MnGa3 (P42/mnm)
functional: PBEsol
remark: without LO-TO splitting
highest Γ-point phonon frequency: 341 cm⁻¹

monoclinic Ca6S5 (C2/m)
functional: PET-MAD-S 1.6+D3(BJ) (machine-learned potential)
remark: without LO-TO splitting
highest Γ-point phonon frequency: 266 cm⁻¹

monoclinic Hf2PtGe2 (C2/m)
functional: SevenNet-0 (machine-learned potential)
remark: without LO-TO splitting
highest Γ-point phonon frequency: 255 cm⁻¹

monoclinic MnAsSe (P2_1/c)
functional: PET-OMat-S (machine-learned potential)
remark: without LO-TO splitting
highest Γ-point phonon frequency: 327 cm⁻¹

orthorhombic ScTe2 (Immm)
functional: r2SCAN
remark: without LO-TO splitting
highest Γ-point phonon frequency: 239 cm⁻¹

tetragonal Ca5Au4In (P4/mmm)
functional: PBEsol
remark: without LO-TO splitting
highest Γ-point phonon frequency: 204 cm⁻¹

Ca2In2S5 (P-3m1)
functional: PET-OMAD-S+D3(BJ) (machine-learned potential)
remark: without LO-TO splitting
highest Γ-point phonon frequency: 417 cm⁻¹

tetragonal CoAgCu4 (P4mm)
functional: PBEsol
remark: without LO-TO splitting
highest Γ-point phonon frequency: 261 cm⁻¹

Au4Ag4Sn (I4/mmm)
functional: PET-OMat-S (machine-learned potential)
remark: without LO-TO splitting
highest Γ-point phonon frequency: 133 cm⁻¹

InAu2SnBi (C2/m)
functional: r2SCAN
remark: without LO-TO splitting
highest Γ-point phonon frequency: 153 cm⁻¹

tetragonal Nb2Fe (I4/mcm)
functional: PBEsol
remark: without LO-TO splitting
highest Γ-point phonon frequency: 298 cm⁻¹

cubic MgRuCoSi (F-43m)
functional: PBEsol
remark: without LO-TO splitting
highest Γ-point phonon frequency: 380 cm⁻¹

Ti2ZnSn (I4/mmm)
functional: MACE-MPA-0 (machine-learned potential)
remark: without LO-TO splitting
highest Γ-point phonon frequency: 244 cm⁻¹

tetragonal Co5GeSi4 (P4/m)
functional: PET-OMat-S (machine-learned potential)
remark: without LO-TO splitting
highest Γ-point phonon frequency: 365 cm⁻¹

Pb2SeO4F2 (C2/c)
functional: SevenNet-0 (machine-learned potential)
remark: without LO-TO splitting
highest Γ-point phonon frequency: 817 cm⁻¹

rhombohedral YAgOSe (R-3m)
functional: PBEsol
remark: without LO-TO splitting
highest Γ-point phonon frequency: 475 cm⁻¹

tetragonal Ta4WCr (P4/mmm)
functional: PBEsol
remark: without LO-TO splitting
highest Γ-point phonon frequency: 239 cm⁻¹

Zr5Se4 (I4/m)
functional: PBEsol
remark: without LO-TO splitting
highest Γ-point phonon frequency: 237 cm⁻¹

orthorhombic Zr2TiRh3 (Immm)
functional: PBEsol
remark: without LO-TO splitting
highest Γ-point phonon frequency: 277 cm⁻¹

CaMn2NP (Cmcm)
functional: PBEsol
remark: without LO-TO splitting
highest Γ-point phonon frequency: 743 cm⁻¹

orthorhombic W2Pt3Pd (Pmm2)
functional: EAM (force field)
remark: without LO-TO splitting
highest Γ-point phonon frequency: 170 cm⁻¹

orthorhombic Ni3B (trinickel boride) (Cmcm)
functional: SevenNet-l3i5 (machine-learned potential)
remark: without LO-TO splitting
highest Γ-point phonon frequency: 574 cm⁻¹

TaV2W3 (P4/mmm)
functional: SevenNet-l3i5 (machine-learned potential)
remark: without LO-TO splitting
highest Γ-point phonon frequency: 240 cm⁻¹

hexagonal Hf2GeN (P6_3/mmc)
functional: PBEsol
remark: without LO-TO splitting
highest Γ-point phonon frequency: 546 cm⁻¹

HfZrBi (Pnma)
functional: SevenNet-l3i5 (machine-learned potential)
remark: without LO-TO splitting
highest Γ-point phonon frequency: 148 cm⁻¹

monoclinic Ag2Cu3F8 (C2/m)
functional: PBEsol
remark: without LO-TO splitting
highest Γ-point phonon frequency: 473 cm⁻¹

rhombohedral AuGaS2 (R-3m)
functional: PBEsol
remark: without LO-TO splitting
highest Γ-point phonon frequency: 441 cm⁻¹

monoclinic MgCdZn2Se4 (Cm)
functional: PBEsol
remark: without LO-TO splitting
highest Γ-point phonon frequency: 289 cm⁻¹

orthorhombic Ba2HgSb2 (Cmc2_1)
functional: PBEsol
remark: without LO-TO splitting
highest Γ-point phonon frequency: 127 cm⁻¹

Pd2CuAl3 (P-3m1)
functional: PET-OMat-S (machine-learned potential)
remark: without LO-TO splitting
highest Γ-point phonon frequency: 275 cm⁻¹

In4P3As (P3m1)
functional: PBEsol
remark: without LO-TO splitting
highest Γ-point phonon frequency: 326 cm⁻¹

trigonal Nb3W2Mo4 (P-3m1)
functional: PBEsol
remark: without LO-TO splitting
highest Γ-point phonon frequency: 258 cm⁻¹